Computed values

With PBEsol ΔSCF on r²SCAN geometries, we obtain for the $\mathrm{Ca_{Hf}}$-$\mathrm{Al_{Hf}}$ complex in monoclinic HfO$_{2}$ (P2$_{1}$/c, no. 14) (charge -3, atom: Al with 6 O at 1.82 to 2.17 Å, part of the defect) (remark: such values missed their lab check, which had only other elements) a core-level Al 2p binding-energy shift (relative to Al on Hf's site at charge -1) of -0.66 eV.